Calculated properties

Ti2Ni2InSb (space group P-4m2) was studied in r2SCAN meta-GGA, where its volume equals 17.2 Å³/atom.